Simulation summary

According to r²SCAN+rVV10, Sb8Sc3Y5 (R-3m) has a stiffness matrix element C11 of 119 GPa, a stiffness matrix element C12 of 35.0 GPa, a stiffness matrix element C13 of 49.0 GPa, a stiffness matrix element C33 of 105 GPa, a stiffness matrix element C44 of 55.5 GPa and a stiffness matrix element C14 of -19.8 GPa.
At the r²SCAN level, Al8Ba3La (R3m) shows a bulk resistivity times mean free path along the axis where the product is largest of 23.9 ×10⁻¹⁶ Ω m².
According to r²SCAN+rVV10 shifted to the HSE06 gap, C16H10F4I2N6O2 (P-1) has a threshold energy for direct absorption of 1 per micrometer of 3.79 eV, a computed absorption onset relative to the band gap of 0.26 eV, a threshold energy for direct absorption of 10 per micrometer of 4.59 eV, an absorption coefficient at 589 nm from direct transitions of 0.00 per μm and a theoretical maximum power conversion efficiency of a 0.5 μm thick solar cell from direct absorption of 0.4 %.
According to r²SCAN, Cr5Ga2V (P-4m2) has a Ga 4p electron count per atom (filled states) of 2.5 and a barycentre of the filled part of the Ga 4p band referenced to the Fermi energy of -3.38 eV.
At the r²SCAN+rVV10 level, Cl6InNaTa (P-31c) shows an E above hull of 99 meV per atom, an E_coh of 3.77 eV atom⁻¹, a mass per unit volume of 3.45 g cm⁻³ and a formation energy with SOC of -1.543 eV atom⁻¹.
At the r²SCAN+rVV10 level, Cs2PdSSe (Imm2) shows an average partial charge on cesium by Bader partitioning of 0.76 e, an average partial charge on palladium by Bader partitioning of 0.14 e, an average partial charge on selenium by Bader partitioning of -0.77 e and an average partial charge on sulfur by Bader partitioning of -0.89 e.
At the r²SCAN level, YZn9Zr2 (R-3m) shows a density of electronic states at ε_F of 0.43 per eV per atom.
At the r²SCAN level, AcTl3 (Pm-3m) shows an absorption cross section per particle volume (C_abs/V) for a small sphere immersed in water, 400 to 700 nm of 17 μm²/μm³ and an absorption cross section per particle volume (C_abs/V) for a small sphere immersed in water, 700 to 1350 nm of 3.1 μm²/μm³.
At the r²SCAN+rVV10 level, Ca2MgSb2 (Cmc21) shows an atomic volume of 29.6 Å3/atom.
At the r²SCAN+rVV10 level, CsTl6Bi2 (P4/mmm) shows an electric field gradient V_zz at Cs of 3.74 ×10²¹ V/m², an EFG asymmetry parameter η at the Cs site of 0.00, a size of the Cs NMR quadrupolar coupling C_Q of 0.311 MHz, a highest nuclear quadrupole resonance frequency of cesium of 0.067 MHz, an electric field gradient V_zz at Bi of 42.4 ×10²¹ V/m² and an EFG asymmetry parameter η at the Bi site of 0.00.
At the r²SCAN level, BaCoP2Rh (I-4m2) shows an enthalpy of formation of -0.96 eV atom⁻¹.
According to r²SCAN, C2Mn5 (C2/c) has an imaginary part of the interband dielectric function at 0.5 eV of 50, an imaginary part of the interband dielectric function at 0.75 eV of 45, an imaginary part of the interband dielectric function at 1 eV of 39, an imaginary part of the interband dielectric function at 1.25 eV of 34, an imaginary part of the interband dielectric function at 1.5 eV of 29 and an imaginary part of the interband dielectric function at 2 eV of 22.
According to r²SCAN, Fe2CoAl8 (C2/m) has a ħω_p of 2.31 eV, a Fermi-surface rms average of v_F of 2.99 ×10⁵ m/s, a ρλ of 31.2 ×10⁻¹⁶ Ω m², a min. plasma freq. of 1.57 eV, a largest principal plasma frequency of 2.92 eV and a ρ × λ (best axis) of 21.6 ×10⁻¹⁶ Ω m².
At the r²SCAN level, Bi2Cu2HfO4S2 (I4/mmm) shows an atomic volume of 14.5 Å3/atom.
At the r²SCAN level, Mg3Sr2Zn2 (C2/m) shows an imaginary part of the interband dielectric function at 0.5 eV of 78, an imaginary part of the interband dielectric function at 0.75 eV of 49, an imaginary part of the interband dielectric function at 1 eV of 34, an imaginary part of the interband dielectric function at 1.25 eV of 24, an imaginary part of the interband dielectric function at 1.5 eV of 21 and an imaginary part of the interband dielectric function at 2 eV of 10.
At the r²SCAN level, AuNiSn6 (R-3) shows an imaginary part of the interband dielectric function at 0.5 eV of 129, an imaginary part of the interband dielectric function at 0.75 eV of 125, an imaginary part of the interband dielectric function at 1 eV of 101, an imaginary part of the interband dielectric function at 1.25 eV of 73, an imaginary part of the interband dielectric function at 1.5 eV of 52 and an imaginary part of the interband dielectric function at 2 eV of 23.
At the r²SCAN+rVV10 level, InPuSn2Br8 (P2/m) shows an enthalpy of formation of -1.12 eV atom⁻¹.
According to r²SCAN, Ir3RuSi4Th2 (P-4m2) has an avg. Im ε_inter for λ from 800 to 2500 nm of 25.
At the r²SCAN level, Ba2SrAg3O6 (P4/mmm) shows a nearest-neighbour bond length d(Ag–O) of 2.01 angstrom, a nearest-neighbour bond length d(Sr–O) of 2.63 angstrom and a nearest-neighbour bond length d(Ba–O) of 2.89 angstrom.
At the r²SCAN level, Al11Co4 (P-1) shows an average partial charge on cobalt by Bader partitioning of -3.85 e and an average partial charge on aluminum by Bader partitioning of 1.40 e.
According to r²SCAN+rVV10, luzonite-type In0.75Ga0.25As (P-43m) has a B_0 of 63 GPa.
According to r²SCAN+U+rVV10, Br8Co2Cs3Tl (P-3m1) has a computed band gap of 2.95 eV.
According to r²SCAN+U, AsNaNiO4 (R-3) has an O 2p electron count per atom (filled states) of 5.1 and an occupied O 2p band center relative to the valence band maximum of -2.64 eV.
At the r²SCAN level, S8V7 (P-1) shows an average partial charge on vanadium by Bader partitioning of 1.37 e and an average partial charge on sulfur by Bader partitioning of -1.20 e.